DFT results

1. Ag2ZnSnS4 [Pmn21]: DFT-r2SCAN a 7.716 Å, cell parameter along the b axis 7.169 Å, c lattice constant 6.642 Å